Ca7Li2Mg12P12S2 in P3m1 (gap: G0W0, wavelength: 589, thickness: 500) was studied in r2SCAN with independent particles and G0W0's gap, where absorption reaches 1 per μm (remark: by direct transitions alone, 1.67 eV above the indirect gap), where its absorption onset (α = 1 μm⁻¹) equals 3.71 eV. Within a fit to the RPA's screening (on r2SCAN's bands), Be2O3Zn in I-4m2 is found to have a range-separation parameter μ of 1.50 Å⁻¹.